When an O vacancy near the interface of nitrided SiO2 on Si(001) (2.7 Å into the amorphous SiO2 from interface 1, at a site bonded to 2 Si) is calculated with r2SCAN (remark: one site in one model; one charge is only metastable; the same calculation in HSE06 missed its lab check), the +2/+1 trap level above the silicon valence band edge is -1.36 eV, the +2/0 trap level above the silicon valence band edge is -1.59 eV and the +1/0 trap level above the silicon valence band edge is -1.83 eV.